First-principles data

crystal, case, method, remark, result
clean (1̄11) surface of monoclinic ZrO₂, "ordered monolayer of the carboxylic acid C12H22O2 (R-COOH → RCOO* + H*, R = undec-10-enyl, H* on a surface anion)", rev-vdW-DF2, this kind of calculation missed its lab check, "energetically most favourable coverage on a per-molecule basis, of 2.25 and 4.51 2.25 molecules/nm²"
CH2CCHCCH adsorbed on Al-terminated NiAl(100), -, detailed balance with unit sticking on optB88-vdW//rev-vdW-DF2, the same calculation in rev-vdW-DF2 missed its lab check on binding energies, base-10 logarithm of the desorption rate constant in s⁻¹ at 200 °C -28.1; base-10 logarithm of the desorption rate constant in s⁻¹ at 300 °C -19.7; base-10 logarithm of the desorption rate constant in s⁻¹ at 400 °C -13.8
pristine anatase TiO₂(101) surface, "band of the Mo-O stretch of O bonded to Mo (one mode per cell) at the reacting site after the step MoO2Cl* → MoO2* + Cl* (earlier: MoO2Cl2 dissociates at its bond to Cl), 1.2 nm² surface cell", PBEsol, the product may have lower forms, average bond length for the stretching mode 1.678 Å
"(101̄0) surface of GaN, capped with one NH₂ per top-layer Ga and one H per top-layer N, in which 2.0 NH₂ per nm² have been replaced by Cl", 0.99 nm² supercell, HSE06//r²SCAN+rVV10, -, "E_vac(modified) − E_vac(unmodified), each relative to the potential deep in the slab 0.84 eV"